Simulation summary

Rh₅NiAl₆ in #65
functional: PBEsol
lowest zone-center optical phonon frequency (negative if imaginary): 126.2 1/cm

Nb4Ga2BC in P312
functional: PBEsol
D(E) averaged from about 0.4 eV below to about 0.4 eV above EF: 0.362 states/eV per atom